compound  system  functional  remark  result
two-atom system of uncharged C and Pb in free space  lowest potential curve found, separated-atom asymptote set to zero  scalar-relativistic Hartree-Fock  not checked against measurements  interaction energy (0.5 Å apart) 812.6 eV; interaction energy (0.6 Å apart) 459.3 eV; interaction energy (0.7 Å apart) 267.9 eV
a-In–Ga–Zn–O with cation ratio In:Ga:Zn = 3:2:1  In atom (with a share of the trapped electrons; neighbours O at 2.13, 2.21 and 2.46 Å; nearest metal Ga at 2.89 Å; 3.28 Å from the defect) at interstitial H (charge -1; as a hydroxyl; nearest metals Ga at 2.4 Å, Zn at 2.6 Å, In at 2.7 Å, Ga at 2.8 Å and In at 2.9 Å)  r2SCAN  not checked against measurements; a learned potential made the glass; it may ionize in a larger cell; metals trap two of the electrons, and in HSE06 such forms are almost never as stable as charge +1; without the cell's charged background, about 0.2 eV higher per unit of positive charge; with the core hole its sign may differ  initial-state In 1s binding-energy shift (relative to its element's mean in the defect-free film) 0.45 eV; initial-state In 1s binding-energy shift (relative to the same atom without the defect) 0.17 eV
gas-phase I atom loss from ZrI⁺ to form Zr⁺  -  ωB97M-V//ωB97X-D3(BJ)  not checked against measurements; includes a large, rough spin-orbit shift; an atom's spin-orbit lowering may be too small  dissociation energy at 0 K 3.22 eV
low-density amorphous structure of InGaZnO4 at 5.53 grams per cubic centimetre  O atom (bonded to 1 Ga and 2 Zn at 1.81 to 1.94 Å), no defects, quench #4  LAK on r2SCAN geometries  such values missed their lab check; a learned potential made the glass; the sign means little, as η is near 1  quadrupole coupling C_Q of ¹⁷O -3.57 MHz
otherwise H-terminated Si(001)-(2×1)  reaction GeH3* + H* → GeH2* + H2(g) (elimination from an adsorbed fragment; the group's H leaves with the other site's H) at the two atoms of one dimer (Ge-GeH3 and Ge-H), 2.36 nm² surface cell  transition-state theory on HSE06-D3(BJ)//r2SCAN+rVV10 with a ωB97M-V cluster correction  not checked against measurements; may be too high, as the path was followed without spin  log10 of the rate constant of crossing the barrier in s⁻¹ (400 °C) -3.7; log10 of the rate constant of crossing the barrier in s⁻¹ (600 °C) 0.5; log10 of the rate constant of crossing the barrier in s⁻¹ (800 °C) 3.1; log10 of the rate constant of crossing the barrier in s⁻¹ (1000 °C) 4.9
amorphous In-Ga-O with In:Ga = 3:1  O atom (bonded to 4 In; 3.18 Å from the defect) at an O vacancy (charge +2; the missing O was bonded to 4 In; nearest metals In at 2.3 Å, In at 2.3 Å, In at 2.5 Å, In at 3.0 Å and In at 3.2 Å)  r2SCAN  not checked against measurements; a learned potential made the glass; includes a lasting rearrangement of the glass; without the cell's charged background, about 0.2 eV higher per unit of positive charge; with the core hole its sign may differ  initial-state O 1s binding-energy shift (relative to its element's mean in the defect-free film) 0.24 eV; initial-state O 1s binding-energy shift (relative to the same atom without the defect) 0.20 eV
Ba-substituted perovskite SrTiO3 (3 Ba on Sr sites per 4 formula units)  lowest arrangement found, (110) film at -2% biaxial strain, space group Pmm2, pseudocubic axes a ≤ b  LDA  the same calculation in r2SCAN+rVV10 missed its lab check; for one orientation of the dopants; the cell is polar, so this may be a frozen ferroelectric's response; r2SCAN+rVV10 missed a lab check of how strain shifts anatase's soft mode; omits the quantum motion that keeps real SrTiO3 non-polar  soft-mode frequency along a 164 cm-1; soft-mode frequency along b 164 cm-1; soft-mode frequency along c 141 cm-1; soft-mode share of the ionic permittivity along a 0.18; soft-mode share of the ionic permittivity along b 0.18; soft-mode share of the ionic permittivity along c 0.19
Ta(CH3) adsorbed on N-terminated ε-TaN(10-11)  -  RPBE//rev-vdW-DF2  the same calculation in rev-vdW-DF2 missed its lab check  formation energy (against Ta(s), CH4(g) and H2(g)) 1.15 eV